Calculated properties

HISS gives a Si dangling bond (backed by two O and one Si) near the interface of SiO2 on Si(001) (model 2) (0.9 Å into the amorphous SiO2 from interface 1) (remark: one site in one model; one charge is only metastable; the defect moves or rebonds away from this site; a nearby site is lower; a lower state of another sort isn't counted; the same calculation in HSE06 missed its lab check) a Fermi energy relative to the Si VBM at which charge states +1 and 0 are equally stable of 1.96 eV and a Fermi energy relative to the Si VBM at which charge states +1 and -1 are equally stable of 1.82 eV.
r²SCAN gives an O vacancy with added H near the interface of La-doped HfO2/SiO2 on Si(001) (0.2 Å into the amorphous HfO2 from interface 2, the first interface of SiO2 with HfO2) (remark: one site in one model; the passivant doesn't stay bonded at the defect; includes a wider rearrangement of the stack; its depth differs with its charge; the same calculation in HSE06 missed its lab check) a Fermi energy relative to the Si VBM at which charge states +3 and +1 are equally stable of 0.28 eV.